DFT results

* reaction Ru(acac)2(CO)2* → Ru(acac)2(CO)* + CO* on Ru(0001) precovered with 5.0 CH3 per nm², 1.59 nm² cell, acac: acetylacetonate: rev-vdW-DF2 transition-state Ru–C bond length for the bond being broken 2.90 Å, magnitude of the imaginary vibrational wavenumber at the saddle point, slab kept rigid 72 cm⁻¹, q_ads(TS), net Bader charge -1.31 e, zero-point vibrational energy correction to the forward reaction barrier -0.01 eV